Calculated properties

crystal & space group & case & experiment & functional & computed E$_{gap}$ [eV] \\
\hline
AsTe & #225 & - & - & GW (G₀W₀@PBEsol) & 0.00 \\
Nb$_4$MoGa & #124 & - & - & OFR2 & 0.00 \\
L12 Cu$_3$Au & #221 & - & band gap 0 eV (a metal, no gap) & DFT (LDA) & 0.00 \\
YAu$_2$InAl & #129 & - & - & DFT-PBEsol & 0.00 \\
V2GaC & P63/mmc & -2.4% biaxial strain in the (10-10) plane & - & DFT-HSE06 & 0.00 \\
RbPbCl3 & R-3c & - & - & HISS & 3.64 \\
GeClF$_3$ & #36 & at 3 GPa & - & rVV10 & 3.62 \\
HfZrIr$_6$B & #216 & +3% biaxial strain in the (001) plane & - & DFT (LDA) & 0.00 \\
ZrTaTi$_2$V$_2$Ru$_2$ & #115 & - & - & MS-PBEl & 0.00 \\
ScMnGe & #129 & - & - & MS-PBEl & 0.00 \\
ZrSnPtTe$_6$ & #8 & - & - & DFT-HSE06 & 0.59 \\
chalcopyrite AgAlS2 & I-42d & - & band gap 3.13 eV (chalcopyrite) & B1WC & 3.06 \\